Simulation summary

Au4GeSb3 [Pm-3m] by MN12-SX => electronic density of states near the Fermi level (within about 0.2 eV) 0.344 states/eV per atom